Computed values

| crystal | symmetry | case | functional | remark | result | experiment |
|---|---|---|---|---|---|---|
| tetragonal CaC$_{2}$ (calcium carbide) | I4/mmm | - | r²SCAN+rVV10 | - | ΔE$_{f}$ -0.14 eV/atom | formation enthalpy = -62.7 kJ/mol, or -0.217 eV/atom (298 K) |
| tetragonal TaMoN (001)/cubic ZnS (110) | - | - | r²SCAN+rVV10 with HSE06 band edges | this method failed a lab check: a barrier's change between two metals on one substrate | E$_{c}$ − E$_{F}$ at the interface 1.25 eV; E$_{F}$ − E$_{v}$ at the interface 2.16 eV | - |
| monoclinic Rb$_{2}$Se$_{2}$O$_{7}$ | C2/c | - | r²SCAN | - | V/N 18.2 Å³/atom | - |
| Y (0001)–WS$_{2}$ monolayer interface | - | - | r²SCAN+rVV10 | - | unrelaxed separation energy per unit area 1.59 J m⁻²; height of the monolayer above the substrate surface 2.36 angstrom; contact work function 3.34 eV; vacuum level shift on adding the 2D layer 1.03 eV | - |
| ZrSi2-type HfGe$_{2}$ (010) deposited on orthorhombic CoAsS (010) | - | - | r²SCAN+rVV10 | - | minimum interfacial distance 2.46 angstrom; potential step due to the interface dipole -1.24 eV | - |
| La (001)/Ti-terminated Ti$_{2}$AlC (0001) | - | - | r²SCAN+rVV10 | - | ideal work of separation 2.57 J m⁻²; work of adhesion (limited to the metal's work of cohesion) 1.68 J m⁻²; Young–Dupré contact angle 0 deg; interfacial spacing d 2.74 angstrom | - |
| orthorhombic Pb$_{2}$OClF (010) deposited on cubic MgAl$_{2}$O$_{4}$ (100) | - | - | r²SCAN+rVV10 | - | minimum interfacial distance 2.30 angstrom | - |
| I-42d CuBS2(101) on Pa-3 MgTe2(100) | - | - | r²SCAN+rVV10 | - | ideal work of separation 0.745 J m⁻²; minimum interfacial distance 2.45 angstrom; potential step due to the interface dipole 0.266 eV | - |
| ErSi/Si (100) | - | - | r²SCAN with HSE06 band edges | this method failed a lab check: a barrier's change between two contacts on one III–V crystal; this method failed a lab check: a barrier's change between two nitrides or other such compounds on Si or Ge; 4f levels left out | E$_{c}$ − E$_{F}$ at the interface 0.427 eV; E$_{F}$ − E$_{v}$ at the interface 0.692 eV | ErSi on Si: Schottky barrier for electrons = 0.28 eV (film, to inversion layer on p-type Si), Schottky barrier for holes = 0.84 eV (p-type substrate) |
| tetragonal Ba$_{2}$SnO$_{4}$ (001) deposited on cubic Ge (100), coincidence cell 4 | - | - | r²SCAN+rVV10 | - | ideal work of separation 0.656 J m⁻²; minimum interfacial distance 1.80 angstrom; potential step due to the interface dipole -2.73 eV | - |
| RuAl (110)/baddeleyite-type HfO$_{2}$ ($\bar{1}$11) | - | - | r²SCAN+rVV10 | - | interfacial spacing d 1.40 angstrom | - |
| Pnnm Pd2B(010) on P63/mmc Ru(0001), fit 2 | - | - | r²SCAN+rVV10 | - | ideal work of separation 3.46 J m⁻²; minimum interfacial distance 2.10 angstrom; ΔΦ (Pd$_{2}$B relative to Ru) -0.556 eV | - |
| δ-NbN (100) deposited on sillenite Bi$_{12}$SiO$_{20}$ (100) | - | - | r²SCAN+rVV10 | - | minimum interfacial distance 1.96 angstrom | - |
| Pm-3m NbO(110) on Pm-3m Ca3BiN(110) | - | - | r²SCAN+rVV10 | this method failed a lab check: work of separation | ideal work of separation 1.82 J m⁻² | - |
| orthorhombic InGaN$_{2}$ (010) [wurtzite (10-10)]/rhombohedral NaLuS$_{2}$ (10$\bar{1}$4) heterojunction | - | - | r²SCAN+rVV10 with HSE06 band edges | - | valence band offset E$_{v}$(InGaN$_{2}$) − E$_{v}$(NaLuS$_{2}$) 0.425 eV; conduction band offset E$_{c}$(InGaN$_{2}$) − E$_{c}$(NaLuS$_{2}$) -1.23 eV | - |
| tetragonal HfH$_{2}$ (101)/ferroelectric orthorhombic ZrO$_{2}$ (100) | - | - | r²SCAN+rVV10 with HSE06 band edges | this method failed a lab check: a barrier's change between two metals on one substrate | E$_{c}$ − E$_{F}$ at the interface 1.20 eV; E$_{F}$ − E$_{v}$ at the interface 4.30 eV | - |
| hexagonal intermetallic La$_{3}$MgBi$_{5}$ | P6$_{3}$/mcm | (11$\bar{2}$0) surface | r²SCAN+rVV10 | - | surface energy γ 0.73 J m⁻² | - |
| orthorhombic KNbO$_{3}$ (010)/tetragonal SnO$_{2}$ (100) heterojunction | - | - | r²SCAN+rVV10 with HSE06 band edges | - | valence band offset E$_{v}$(KNbO$_{3}$) − E$_{v}$(SnO$_{2}$) 0.225 eV; conduction band offset E$_{c}$(KNbO$_{3}$) − E$_{c}$(SnO$_{2}$) 0.663 eV | - |
| tetragonal MnAl (201) deposited on cubic Na$_{2}$Se (110) | - | - | r²SCAN+rVV10 | - | minimum interfacial distance 2.62 angstrom; potential step due to the interface dipole 1.81 eV | - |
| orthorhombic SrN$_{6}$ (001) deposited on rocksaline MgMoN$_{2}$ (10$\bar{1}$2) | - | - | r²SCAN+rVV10 | - | ideal work of separation 0.893 J m⁻²; minimum interfacial distance 2.24 angstrom; potential step due to the interface dipole 0.425 eV | - |
| CaHBr (2L) | - | - | r²SCAN+rVV10 | this method failed a lab check: normal stiffness | interfacial normal stiffness 34.0 GPa/nm | - |
| CrB-type NiB (110) deposited on scheelite CaWO$_{4}$ (001) | - | - | r²SCAN+rVV10 | this method failed a lab check: work of separation | ideal work of separation 0.619 J m⁻² | - |
| C2/m In2Si2O7(010) on I-42d CuAlS2(101) | - | - | r²SCAN+rVV10 with HSE06 band edges | - | valence band offset E$_{v}$(In$_{2}$Si$_{2}$O$_{7}$) − E$_{v}$(CuAlS$_{2}$) -2.87 eV; conduction band offset E$_{c}$(In$_{2}$Si$_{2}$O$_{7}$) − E$_{c}$(CuAlS$_{2}$) -1.23 eV | - |
| tetragonal Li$_{4}$Hg$_{3}$Sb (lithium mercury antimonide) | I4/mmm | - | r²SCAN+rVV10 | - | net spin moment 0.00 μ_B/atom | - |